DFT results

| formula | symmetry | case | measured | functional | remark | result |
|---|---|---|---|---|---|---|
| ScGeTe | P4/nmm | - | - | r²SCAN | - | G-modulus 42 GPa; E 103 GPa |
| Fe2Co2NiAl5 | R-3m | - | - | r²SCAN | the magnetic order is undecided | largest atomic magnetic moment 0.28 Bohr magnetons; net magnetization 0.00 T; Fermi-level spin polarization magnitude 0.00 %; energy gain of the FM state over the most stable alternative spin configuration 0.0 meV per magnetic atom |
| Li2CaHf2N4 | R-3m | - | - | r²SCAN | - | formation energy -1.57 eV per atom |
| Zr2TiSi | P42/n | (210) surface | - | r²SCAN | - | E_vac − EF 3.76 eV |
| Mg2SnSe4 | Fd-3m | - | - | r2SCAN+rVV10 | - | atomic volume 24.5 Å^3/atom |
| Ac2SbN | P21/m | - | - | r²SCAN | - | compression modulus 57 GPa |
| sodium niobate | P2/c | - | NaNbO3 (Pbcm): formation enthalpy = -1315.9 kJ/mol (298 K) | r²SCAN | - | formation energy -2.68 eV per atom |
| barium platinate | P63/mmc | - | - | HSE06 | - | calculated minimum vertical gap between the valence and conduction bands 1.62 eV; calculated SOC-corrected band gap 1.44 eV |
| Sn2SeS | P21/m | - | - | r2SCAN+rVV10 | - | formation energy -0.50 eV per atom |
| MgPd4 | Cmmm | - | - | r²SCAN | - | net magnetic moment μ 0.00 μB per atom |
| CsBaHO | F-43m | - | - | r²SCAN | - | STH binding energy 0.58 eV; self-trapped hole (STH) level above Ev 3.39 eV |
| CsTi15AlSn4Bi4 | P-6m2 | - | - | r2SCAN+rVV10 | the magnetic order is undecided | largest atomic magnetic moment 0.53 Bohr magnetons; net magnetization 0.04 T; Fermi-level spin polarization magnitude 12 % |
| Sr3SnNb8O24 | P1 | - | - | r²SCAN | - | net magnetic moment μ 0.00 μB per atom |
| KSc2PaS4 | R-3m | - | - | r²SCAN | - | net magnetic moment μ 0.00 μB per atom |
| Ag8PbMg16ZnGa6S32 | P-42m | - | - | r2SCANh | - | calculated SOC-corrected band gap 1.66 eV; crystallographic density Dx 3.45 g/cm^3; energy above the lowest-energy combination of other phases 33 meV atom⁻¹ |
| ε-cobalt monosilicide | - | - | formation enthalpy = -100 kJ/mol (298 K) | PBEsol | - | formation energy -0.73 eV per atom |